Calculated properties

| Formula | Space group | System | Theory | Remark | Result |
|---|---|---|---|---|---|
| InGaZnO₄ in the amorphous state | - | In atom (with a share of the trapped electrons; neighbours O at 2.19, 2.30, 2.37 and 2.56 Å; nearest metal Zn at 2.87 Å; 2.26 Å from the defect) at an O vacancy holding one H (charge -1; as H on metal; the missing O was bonded to 2 In and 2 Zn; nearest metals Zn at 1.6 Å, Zn at 2.2 Å, In at 2.3 Å, In at 2.6 Å and Zn at 3.1 Å) | DFT-r2SCAN | a learned potential made the glass; it may ionize in a larger cell; metals trap two of the electrons, and in HSE06 such forms are almost never as stable as charge +1; includes a lasting rearrangement of the glass | increase in s-electron count within the atomic sphere relative to the same atom without the defect 0.31 |
| trigonal Te | P3₁21 | Wᵢ defect | r²SCAN+rVV10 | this charge state isn't settled | net atomic charge of W from Bader analysis, defect charge state +2 0.77 e; net atomic charge of W from Bader analysis, defect charge state 0 0.69 e |
| hexagonal MoP | P6̄m2 | freestanding (0001) thin film (t = 0.8 nm), 5 atomic layers, Mo-terminated on both sides, ordered O adlayer of 5.5 atoms/nm² on the top surface, T = 300 K, transport along [11̄00] | RPBE on rescaled r²SCAN geometries | not checked against measurements; for the clean film: functionals differ widely on its moments | ballistic conductance normalized to the clean-film value in the same crystallographic direction 0.645 |
| aqueous conversion of [Zr(NH2O)(OH)(H2O)5]²⁺ (distorted dodecahedral, singlet, ligand bound by 1 O on N and 1 amine N) to [Zr(NH2OH)(OH)2(H2O)3]²⁺ (octahedral, singlet, ligand bound by 1 O on N, protonated at amine N) | - | balanced by liquid water; ligand, in any protonation state: hydroxylamine | ωB97M-V/SMD//B3LYP-D4 with no outer waters | not checked against measurements | standard Gibbs energy change at 25 °C 7.1 kJ mol⁻¹ |
| Ru(tmm)(CO) adsorbed on Ru(0001) | - | tmm: trimethylenemethane | rev-vdW-DF2 | this method missed its lab check | formation energy relative to Ru(s), CH₄(g), H₂O(g) and H₂(g) 4.25 eV |
| gaseous Si(SiCl3)Cl | - | name: chloro(trichlorosilyl)silicon | binary-encounter-Bethe (BEB) theory on Hartree-Fock orbitals with an ωB97M-V threshold | not checked against measurements | Maxwellian electron-impact ionization rate coefficient at T_e = 2 eV 4.8e-16 m³/s; Maxwellian electron-impact ionization rate coefficient at T_e = 3 eV 3.8e-15 m³/s; Maxwellian electron-impact ionization rate coefficient at T_e = 5 eV 2.5e-14 m³/s; Maxwellian electron-impact ionization rate coefficient at T_e = 10 eV 1.3e-13 m³/s |
| third transition state in the aqueous cleavage of the Si-O bond of Si(OH)2F-OSi(OH)3 (a cluster model of SiO2) by acid hydrolysis with H3O⁺ | - | 3 further explicit waters, etchant at 1 mol/L, associative path; at this point: H transfer | ωB97M-V/SMD//B3LYP-D4 | - | Wiberg bond index of the Si–O bond to the leaving group 0.41; q_IAO(central Si) 1.93 e; charge of the departing O atom in the intrinsic atomic orbital basis -0.92 e |
| α-cristobalite SiO2(101) with 4.9 single silanols per nm² | - | reaction O-TaCl4* + SiH4 → O-TaHCl3* + SiH3Cl (ligand swap with a co-reactant; following O-H* + TaCl5 → O-TaCl4* + HCl; the grafted Ta is bonded to one O and one OH of the surface), 1.63 nm² cell | rev-vdW-DF2//r²SCAN+rVV10 | not checked against measurements | barrier height referenced to the adsorbed state 0.99 eV; apparent activation energy (TS relative to the separated reactants) 0.73 eV; reverse barrier from the adsorbed products 0.45 eV; overall activation energy, largest rise from any state to a later one, with desorption included 0.99 eV |
| gaseous CHFBrI | - | name: bromofluoroiodomethane | ωB97M-V//ωB97X-D3(BJ) | - | IP_vert 9.84 eV |
| gas-phase dissociative ionization e⁻ + Rh(acac)(CO) → Rh(CO) + acac⁺ (rearranged) + 2 e⁻ | - | acac: acetylacetonato | PBE0-D3(BJ)//ωB97X-D3(BJ) | not checked against measurements | thermodynamic threshold energy at 0 K 11.79 eV |
| freestanding (111)-oriented ZrO₂ thin film 5 cation layers thick, cut from the ferroelectric orthorhombic Pca2_1 phase | - | polar axis ∥ c, O→N substitution on the (+) face and H⁺ added on the (−) face, 1 each per cell (46 Å²) | r²SCAN+rVV10 | not checked against measurements | surface formation energy (mean of both faces, relative to the crystal and free NH3 and H2O at 0 K) 1.7 J/m^2; total energy referenced to the monoclinic (P21/c) bulk crystal and isolated NH₃ and H₂O at T = 0 K 516.8 meV per cation; E(parent bulk) − E(monoclinic P21/c bulk) 34.8 meV per cation; E(modified film + released H₂O) − E(bare film + consumed NH₃), per pair of charges added to the faces 0.565 eV |
| bare W(110) | - | reaction BuCN → C5H8N* + H* (by C-H scission; BuCN = pentanenitrile), 1.13 nm² cell | rev-vdW-DF2//r²SCAN+rVV10 | r2SCAN+rVV10 missed its lab check on barriers | surface reaction barrier starting from the adsorbed state 0.77 eV; apparent barrier (transition state vs. separated reactants) -2.89 eV |
| CaF2 | Fm-3m | interstitial P | DFT-r2SCAN | this charge state isn't settled | nearest-neighbor P-Ca distance (charge state -3) 2.49 Å |
| an extra Cu atom in organosilicate glass (SiCOH) with one methyl group to three Si | - | charge +1, mean over cells | DFT-r2SCAN | not checked against measurements; the glass is a bond-switching model | barrier for 10 Å migration out of its deepest site 0.75 eV |
| amorphous mixed oxide of indium, gallium and zinc in the atomic proportions 1:1:4 | - | O atom (bonded to 1 Ga and 3 Zn; 2.81 Å from the defect) at an O vacancy holding one H (charge -1; as H on metal; the missing O was bonded to 4 Zn; nearest metals Zn at 1.1 Å, Zn at 1.6 Å, Zn at 2.2 Å, Zn at 3.2 Å and Zn at 3.3 Å) | DFT-r2SCAN | not checked against measurements; a learned potential made the glass; metals trap two of the electrons, and in HSE06 such forms are almost never as stable as charge +1; includes a lasting rearrangement of the glass; without the cell's charged background, about 0.2 eV higher per unit of positive charge; with the core hole its sign may differ | initial-state O 1s binding energy relative to the average for oxygen in the defect-free film 0.20 eV; O 1s BE shift (initial state only, same atom, defective minus pristine) 0.14 eV |
| gaseous GaCl(NH2)2 | - | name: diamidochlorogallium | ωB97M-V without VV10//ωB97X-D3(BJ) | not checked against measurements | α_iso (static, electronic) 8.85 Å^3 |
| monoclinic As₂Se₃ | P2₁/c | Alᵢ defect | r²SCAN+rVV10 | - | nearest-neighbor Al-Se distance (charge state +3) 2.52 Å; nearest-neighbor Al-Se distance (charge state +1) 2.35 Å |
| F-transfer step from adsorbed CF₂ to the Cu(111) surface, CF₂* → CF* + F* | - | - | optB88-vdW//rev-vdW-DF2 | not checked against measurements | reaction energy for separately adsorbed reactants and products -0.33 eV |
| cubic Ni | Fm3̄m | fully relaxed (111)[112̄] shear deformation | DFT-PBEsol | - | E_strain at shear strain γ = 15.8% 44.1 meV per atom; E_strain at shear strain γ = 17.5% 50.9 meV per atom |
| amorphous mixed oxide of indium, gallium and zinc in the atomic proportions 2:1:1 | - | O atom (neighbours Ga at 2.01 Å (which has 5 O), In at 2.03 Å (4 O), In at 2.27 Å (5 O), In at 2.27 Å (5 O); 2.59 Å from the defect) at an O vacancy (charge 0; the missing O was bonded to 4 In; nearest metals In at 1.7 Å, In at 1.9 Å, In at 2.4 Å, In at 2.7 Å and In at 3.6 Å) | HSE06 on r²SCAN geometries | such values missed their lab check; a learned potential made the glass | ¹⁷O quadrupolar coupling constant C_Q -2.26 MHz; η_Q 0.52 |
| θ-Al₂O₃ | C2/m | V(O)–Hᵢ complex, charge -1, at a 3-fold site of O, Cs symmetry, local vibrational mode: the 3rd highest of 3, a bend or wag of H across its bonds to Al and Al | DFT-r2SCAN | - | ω_harm 1183 cm⁻¹ |
| gas-phase dissociative ionization e⁻ + SH(OMe) → S(OMe)⁺ + H + 2 e⁻ | - | - | ωB97M-V//ωB97X-D3(BJ) | not checked against measurements | thermodynamic threshold energy at 0 K 12.15 eV |
| aqueous-phase oxidation of the Ge-H bond in the GeH(GeH₃)₂-H cluster model of Ge by the HO₂⁻ anion | - | no further explicit waters, etchant at 1 mol/L, one-step oxidation | ωB97M-V/C-PCM//B3LYP-D4 | this method missed its lab check; probably too high, as this functional overestimates saddles with a long O-O bond; with so few waters the separated reactants lie too high, so the etchant seems too reactive | transition-state free energy relative to infinitely separated reactants at 25 °C (Ge–O and H–O bonds form as Ge–H and O–O bonds break) 105.1 kJ mol⁻¹ |
| 4H-SiC | P6₃mc | Ti(Si)–Hᵢ complex, 4H host, defect with charge -1 and Cs point-group symmetry | RPBE at r²SCAN's lattice | - | d(H–Ti) at the defect 1.759 Å |